Calculated properties

α-quartz SiO2(0001) with a bare, siloxane-reconstructed surface, etch step (*O)SiF3 + HCl(g) → *OH + SiClF3(g) (HCl breaking the last Si-O back bond; once the site has reacted with 3 HF), 1.44 nm² supercell
functional: transition-state theory on HSE06-D3(BJ)//r2SCAN+rVV10
remark: r2SCAN+rVV10 missed its lab check on barriers
log₁₀ of the barrier-crossing rate (s⁻¹ per free site) from the gas phase at 25 °C and 1 Torr: -17.2
log₁₀ of the barrier-crossing rate (s⁻¹ per free site) from the gas phase at 250 °C and 1 Torr: -8.9
log₁₀ of the barrier-crossing rate (s⁻¹ per free site) from the gas phase at 600 °C and 1 Torr: -4.4
log₁₀[k(25 °C)/s⁻¹] for reaction from the adsorbed complex: -12.0
log₁₀[k(250 °C)/s⁻¹] for reaction from the adsorbed complex: -2.3